DFT results

Formula & Space group & Theory & Computed energy gap [eV] \\
\hline
(NO)(PF₆) & P2₁2₁2₁ & DFT-HSE06 & 4.90 \\
Li5MgZnAs3 & P3m1 & DD-RSH-CAM with spin-orbit coupling & 1.73 \\